First-principles data

Task: estimate the HSE06 result for a Mo substitutional on Ga in luzonite Ga0.75Al0.25As in P-43m (an ordered alloy).
Answer: zero-phonon line for hole capture in charge state 0 0.85 eV, structural relaxation energy after a defect of charge 0 captures a hole 0.09 eV, luminescence band maximum for radiative capture of a hole by the defect with charge 0 0.77 eV and luminescence band width at 300 K for capture of a hole by the defect with charge 0 0.16 eV

Task: estimate the HSE06 on r²SCAN+rVV10 geometries result for polar o-Hf0.5Zr0.5O2 with 6.25% of the cations replaced by Ca and 3.12% of the O sites left vacant as compensation (clamped to the polar phase's (001) plane at +2% biaxial strain, in its own lowest orientation, one quasi-random Hf15Zr15Ca2O62 cell) (remark: not checked against measurements).
Answer: E_HOMO − E_HOMO(polar Pca2_1 film), anion-aligned -0.02 eV and CBO with respect to the polar Pca21 film, aligned at the anions 0.05 eV

Task: estimate the optB88-vdW//rev-vdW-DF2 result for the dissociation of adsorbed Al(CH3)3 to adsorbed Al(CH3)2 and CH3 on the Mo(321) surface with N(CH3)2 preadsorbed at a coverage of 3.6 nm⁻² (1.11 nm² cell) (remark: the same calculation in rev-vdW-DF2 missed its lab check on clean surfaces' barriers; the layer rearranges into a higher form than its reference, and a lower one may exist).
Answer: transition-state energy relative to the gas-phase reactant -0.48 eV

Task: estimate the r²SCAN-D4//ωB97X-D3(BJ) result for gaseous MgCp(NHtBu) (name: (tert-butylamido)(cyclopentadienyl)magnesium) (remark: not checked against measurements).
Answer: vertical IP 7.11 eV and AIE 6.94 eV

Q: What does PBEsol ΔSCF on r²SCAN geometries give for a complex of a Si-on-C antisite defect and an interstitial F atom in 4H-SiC in P6_3mc (4H polytype, charge +3, on the C site with 4 Si at 1.89 Å, atom: C with 5 Si at 1.89 to 2.06 Å, 4.4 Å from the defect) (remark: such values missed their lab check)?
A: The C 1s core-level shift relative to the same site in the perfect crystal is 2.03 eV and the C 1s BE shift referenced to the mean over C sites in the pristine host is 2.06 eV.

Q: What does HSE06 ΔSCF on r²SCAN geometries give for Sc on Ti's site next to Sc on Ti's site in tetragonal SrTiO3 in I4/mcm (charge 0, atom: Sc with 6 O at 1.98 to 2.55 Å, part of the defect) (remark: such values missed their lab check, which had only other elements)?
A: The Sc 2p core-level shift with respect to Sc_Ti in the -1 charge state is 0.07 eV.

Q: What does r²SCAN give for the C interstitial at the coincidence-lattice interface between Al3Sc(111) and N-terminated TiN(111) (most stable interstitial site, one solute atom per 0.87 nm², matched at 1:4 surface cells, rotated by 0°, TiN strained by -3.4% and -3.4%) (remark: not checked against measurements; an idealized interface, with no sites tried inside the TiN)?
A: The segregation energy relative to an interstitial site in bulk Al3Sc (negative = favourable) is -0.12 eV.

Task: estimate the ωB97X-D3(BJ) result for the transition state of the gas-phase protolysis Al(CH3CH(CH3)O)(CH3)2 + CH3CH2OH → Al(CH3CH(CH3)O)(CH3CH2O)(CH3) + CH4 (singlet path).
Answer: interatomic distance R(H-C) of the incipient bond 1.47 angstrom and Mayer bond order of the incipient H···C bond 0.39

Q: What does RPBE//rev-vdW-DF2 give for Ni(CH2CHCH2)2* → Ni(CH2CHCH2)(CH2CHCH)* + H* on the Ni-terminated (100) surface of δ-Ni2Si (b < a < c setting) with 2.9 CH2CHCH2/nm² preadsorbed (1.05 nm² cell) (remark: the layer rearranges into a higher form than its reference, and a lower one may exist; the reactant is unbound in this method, so this means little)?
A: The activation energy from the adsorbed reactant is 1.04 eV.

Q: What does PBEsol give for Pbcn-phase Hf0.75Zr0.25O2 with Ge substituting 3.12% of the cations (stress-free, one quasi-random Hf23Zr8GeO64 cell) (remark: not checked against measurements)?
A: The shortest axis of the pseudocubic unit cell is 4.915 angstrom, the intermediate pseudo-cubic cell parameter is 5.183 angstrom and the pseudocubic long-axis length is 5.685 angstrom.

Task: estimate the HSE06 on r²SCAN geometries result for a Ga atom (bonded to 4 O at 1.82 to 1.85 Å) in a-Ga-Zn-O (cation ratio Ga:Zn = 1:2) (defect-free, quenched sample 4) (remark: such values missed their lab check; a learned potential made the glass).
Answer: nuclear quadrupole coupling constant C_Q of ⁷¹Ga 7.8 MHz

Task: estimate the HSE06 result for Sb on Al's site in InAl3P4 in P-43m (an ordered alloy) (remark: a charge may not be stable).
Answer: lower end of the stable charge-state range -1 e

Q: What does HISS give for an As dangling bond (backed by two Ga) with Se in place of the As near the interface of Al2O3 on As-terminated GaAs(001) (0.7 Å into the GaAs from interface 1, the upper As-terminated (001) face of GaAs against Al2O3) (remark: one site in one model; a metastable level in HSE06; the carrier is trapped on other atoms nearby; the same calculation in HSE06 missed its lab check)?
A: The trap energy ET − EV for the +2/+1 transition, with respect to the GaAs valence band is 0.04 eV and the trap energy ET − EV for the +1/0 transition, with respect to the GaAs valence band is 0.06 eV.

Q: What does r²SCAN give for a Ga atom (bonded to 4 O; 3.86 Å from the defect) at interstitial H (charge -1; as H on metal; nearest metals Zn at 1.7 Å, Zn at 1.7 Å, Ga at 2.6 Å, Ga at 3.0 Å and Zn at 3.6 Å) in amorphous In-Ga-Zn-O (In:Ga:Zn = 1:3:2) (remark: such values missed their lab check; a learned potential made the glass; usually not the lowest form at this charge)?
A: The nuclear quadrupole coupling constant C_Q of ⁷¹Ga is -20.7 MHz and the quadrupole asymmetry parameter η is 0.65.

Task: estimate the ωB97M-V//ωB97X-D3(BJ) result for the gas-phase dissociative electron attachment e⁻ + CrCp(OH) → Cr(OH)⁻ + Cp (remark: not checked against measurements).
Answer: minimum energy thermochemically required for the reaction at 0 K 2.54 eV

Q: What does harmonic transition-state theory on optB88-vdW//rev-vdW-DF2 give for the reaction Ni(C2H5)Cl* → Ni(C2H4)Cl* + H* on Al-terminated NiAl(100) (remark: the same calculation in rev-vdW-DF2 missed its lab check on barriers; the barrier may be too low, as DFT didn't follow the whole path)?
A: The log10 of the forward rate constant in s⁻¹ at 200 °C is 9.3, the log10 of the forward rate constant in s⁻¹ at 300 °C is 9.9, the log10 of the forward rate constant in s⁻¹ at 400 °C is 10.4 and the log10 of the reverse rate coefficient in s⁻¹ per surface site at 300 °C, for unit coverages of the reacting species is 5.6.